[LAK] Ba8Ca8Mg7SiP16 (Pm): volume per atom = 27 Å³/atom
[DFT (r2SCAN)] HfW2B3 (Pnma): volume per atom = 11 Å³/atom
[DFT (r2SCAN)] ScNb3O6 (P6322), metal: Li: lower limit of the electrochemical stability window vs. Li = 1.65 V, Li capacity of the first reduction step = 96 mAh/g
[r²SCAN+rVV10] CsWS3 (C2/m): magnetization M = 0.0 μ_B/atom